| Crystal | Symmetry | System | Functional | Remark | Result |
|---|---|---|---|---|---|
| beta-aluminum titanate | - | fluorine-on-oxygen substitution, site 8f at 0 0.04 0.62 | HSE06 | - | (+/0) defect level above the top of the valence band 3.62 eV; donor ionization energy (+/0) 1.13 eV |
| MgCdSe2 | P3m1 | Cd on Se's site, site 1a at 0 0 0.63 | r²SCAN+rVV10 with HSE06 band edges | - | (2+/+) defect level above the top of the valence band 1.56 eV; (2+/+) defect level below the bottom of the conduction band 0.80 eV; (+/0) defect level above the top of the valence band 1.72 eV; donor ionization energy (+/0) 0.64 eV |
| indium phosphide | - | zinc–carbon complex (Zn$_{In}$–C$_{P}$) | HSE06 | - | (-/2-) defect level above the top of the valence band 0.44 eV; (-/2-) defect level below the bottom of the conduction band 0.91 eV |
| orthorhombic Ga$_5$P$_3$Se$_3$ | No. 25 | silicon-on-gallium substitution, site 1a at 0 0 0 | HSE06 | - | (+/0) defect level above the top of the valence band 1.57 eV; donor ionization energy (+/0) 0.03 eV |
| WS2 | P-6m2 | S on W's site, site 2h at 1/3 2/3 0.32 | HSE06 | further charges may be stable | acceptor ionization energy (0/-) 1.02 eV; (0/-) defect level below the bottom of the conduction band 0.66 eV |
| diamond cubic Si | Fd-3m | S on Si's site next to interstitial C | r²SCAN | S_Si–C_i(0) can rearrange into a lower defect; S_Si–C_i(0) has rearranged away from the named sites; S_Si–C_i can rearrange into a lower defect | (+/0) defect level above the top of the valence band -0.02 eV |
| monoclinic Bi$_6$MgO$_8$(SO$_4$)$_2$ | No. 5 | nitrogen-on-oxygen substitution, site 4c at 0.12 0.68 0.17 | HSE06 | - | (3+/2+) defect level above the top of the valence band 0.28 eV; (3+/2+) defect level below the bottom of the conduction band 4.03 eV |
| BaZnTe2O7 | Ama2 | substitutional carbon on the oxygen site, Wyck. 4b, frac. coords. 0.25 0.48 0.97 | HSE06 | - | (4+/3+) defect level above the top of the valence band 1.29 eV; (4+/3+) defect level below the bottom of the conduction band 2.28 eV; (3+/2+) defect level above the top of the valence band 1.34 eV; (3+/2+) defect level below the bottom of the conduction band 2.23 eV; (2+/0) defect level above the top of the valence band 2.11 eV; (2+/0) defect level below the bottom of the conduction band 1.46 eV |
| monoclinic HZO | No. 7 | lanthanum-on-zirconium substitution, an ordered alloy | HSE06 | - | acceptor ionization energy (0/-) 0.74 eV; (0/-) defect level below the bottom of the conduction band 4.85 eV |
| beta-gallium oxide | No. 12 | sulfur–magnesium complex (S$_{O}$–Mg$_{Ga}$) | HSE06 | - | (3+/+) defect level above the top of the valence band 1.74 eV; (3+/+) defect level below the bottom of the conduction band 2.45 eV; (+/-) defect level above the top of the valence band 2.04 eV; (+/-) defect level below the bottom of the conduction band 2.15 eV |
| rhombohedral CdAl$_4$Sb$_4$S | No. 160 | iron-on-aluminum substitution, site 3a at 0 0 0.39 | HSE06 | - | acceptor ionization energy (0/-) 0.29 eV; (0/-) defect level below the bottom of the conduction band 1.05 eV |
| BiTeI | P21/m | Te on Bi's site | HSE06 | further charges may be stable | (+/-) defect level above the top of the valence band 1.12 eV; (+/-) defect level below the bottom of the conduction band 0.61 eV; (-/3-) defect level above the top of the valence band 1.56 eV; (-/3-) defect level below the bottom of the conduction band 0.17 eV |
| orthorhombic yttrium(III) selenide | No. 70 | vacant yttrium site, site 16g at 0.12 0.12 0.38 | r²SCAN+rVV10 with HSE06 band edges | further charges may be stable | (+/-) defect level above the top of the valence band 0.70 eV; (+/-) defect level below the bottom of the conduction band 1.38 eV; (2-/3-) defect level above the top of the valence band 1.06 eV; (2-/3-) defect level below the bottom of the conduction band 1.02 eV |
| monoclinic NaY(PO$_4$)F | No. 12 | sulfur-on-fluorine substitution | r²SCAN with HSE06 band edges | further charges may be stable | acceptor ionization energy (0/-) 3.32 eV; (0/-) defect level below the bottom of the conduction band 4.20 eV |
| Ca5Ga6O14 | Cmc21 | interstitial H | DD-RSH-CAM | - | (+/-) defect level above the top of the valence band 5.74 eV; (+/-) defect level below the bottom of the conduction band 1.06 eV |
| orthorhombic Sr$_3$TeS$_2$ | No. 71 | interstitial hydrogen atom | r²SCAN+rVV10 with HSE06 band edges | - | (+/-) defect level above the top of the valence band 1.39 eV; (+/-) defect level below the bottom of the conduction band 1.26 eV |